Simulation summary

the gas-phase dissociative electron attachment e⁻ + GaEt2Cl → GaEtCl + C2H5⁻ was studied in B2GP-PLYP-D3(BJ)//ωB97X-D3(BJ) (remark: not checked against measurements), where its thermodynamic threshold energy at 0 K equals 3.25 eV.
Within LAK on r2SCAN geometries, an O atom (bonded to 1 In, 1 Ga and 1 Zn; to 2 In, 1 Ga and 1 Zn without the defect; 2.59 Å from the defect) at interstitial H (charge -1; as a hydroxyl; nearest metals Zn at 2.4 Å, Ga at 2.4 Å, Zn at 2.5 Å, In at 2.7 Å and In at 2.8 Å) in InGaZnO4 in the amorphous phase (remark: such values missed their lab check; a learned potential made the glass; metals trap two of the electrons, and in HSE06 such forms are almost never as stable as charge +1) is found to have an electric quadrupole coupling constant C_Q of the O-17 nucleus of 4.56 MHz.
Heusler InCu2Sc (Fm-3m) was studied in RPBE + Boltzmann transport (remark: the same calculation in r2SCAN missed its lab check), where its λ_mfp at 295 K, from ρλ/ρe-ph equals 8.73 nm and its current-weighted electron MFP at 295 K equals 9.35 nm.
Within PBEsol ΔSCF on r2SCAN geometries, a pair made of fluorine incorporated on the oxygen sublattice and a silicon vacancy defect in alpha-quartz SiO2 (charge -3, atom: Si with 1 F at 1.58 Å and 3 O at 1.61 to 1.63 Å, 1.6 Å from the defect) (remark: such values missed their lab check; an unsure alignment; the frozen core may make Si's shifts 10 to 20% too large) is found to have a Si 2p core-electron binding energy shift (ΔCEBE) relative to the pristine lattice of -1.43 eV.
Within HSE06, an O vacancy near an interface of the HfO2/SiO2/Si(001) stack (1.3 Å into the amorphous SiO2 from interface 4, the lower (001) face of Si against SiO2, at a site bonded to 2 Si, Fermi level at the VBM of Si, against O2 molecules) (remark: one site in one model; not checked against measurements) is found to have a defect formation energy in charge state +2 of 6.40 eV, a defect formation energy in charge state +1 of 6.59 eV and a defect formation energy in charge state 0 of 5.59 eV.
Within harmonic transition-state theory on RPBE//rev-vdW-DF2, SiH2OCH(CH2N(CH3)2)(CH3)* → dmap* + SiH2* on Cu(111) (dmap: 1-dimethylamino-2-propoxide) is found to have a base-10 logarithm of the forward reaction rate constant in s⁻¹ at 200 °C of -1.8, a base-10 logarithm of the forward reaction rate constant in s⁻¹ at 300 °C of 0.8, a base-10 logarithm of the forward reaction rate constant in s⁻¹ at 400 °C of 2.5 and a common logarithm of the rate constant of the back reaction in s⁻¹ per site, at 300 °C and unit coverages of 8.6.
Within RPBE//rev-vdW-DF2, Rh(CH3NC(CH3)NCH2)(CO)2 adsorbed on the Al/Rh-terminated RhAl(110) surface (remark: the same calculation in rev-vdW-DF2 missed its lab check; some starts fell apart, so it may be short-lived) is found to have a formation energy relative to Rh(s), CH4(g), NH3(g), H2O(g) and H2(g) of 9.17 eV.
Y_i in amorphous Si3N4 (defect charge +3, EF at mid-gap, mean over cells (lowest-energy site in each)) was studied in r²SCAN (remark: not checked against measurements; a learned potential made the glass; the guest binds to a flaw of the glass in some cells; the glass settled further in some cells), where its heat of solution relative to bulk Y equals 0.01 eV and its solution energy relative to a free yttrium atom equals -4.10 eV.
Within r2SCAN+rVV10+SOC, Al_S point defect in suspended monolayer 1T-SnS2 (remark: the same atoms are lower as another defect; such values missed their lab check) is found to have a (0/-) thermodynamic transition level above the valence band edge of 1.92 eV, a (0/-) thermodynamic transition level below the conduction band edge of 0.04 eV, an absolute (0/-1) transition level (vacuum level = 0) of -5.19 eV, a (-/2-) thermodynamic transition level above the valence band edge of 2.59 eV, a (-/2-) thermodynamic transition level below the conduction band edge of -0.63 eV and an absolute (-1/-2) transition level (vacuum level = 0) of -4.52 eV.
the product complex of the gas-phase silylation Rh(hfac)(CO)2 + SiH4 → Rh(SiH3)(CO)2 + Hhfac (singlet; Hhfac: hexafluoroacetylacetone (enol), hfac: hexafluoroacetylacetonate) was studied in ωB97X-D3(BJ), where its S_rel (298 K, 1 bar, separated reactants as zero) equals -131.3 J/(mol K) and its q_Hirshfeld (first reactant fragment) equals -0.06 e.
Within r2SCAN-D4//ωB97X-D3(BJ), the gas-phase dissociative electron attachment e⁻ + AlMeI → AlI + CH3⁻ (remark: not checked against measurements) is found to have a thermodynamic threshold energy at 0 K of 1.78 eV.
Within rev-vdW-DF2//r2SCAN+rVV10, MeSO3H adsorbed on hydroxylated anatase TiO2(001), with 4.7 terminal OH per nm² (coverage 0.78 per nm², reacted: split into CH3SO3 (on Ti) and H (on O), 1 O-H bond opened) (remark: not checked against measurements; the real surface's reconstruction is left out; other products may be lower) is found to have an E_ads for reactive adsorption from the gas phase (negative if exothermic) of -1.25 eV.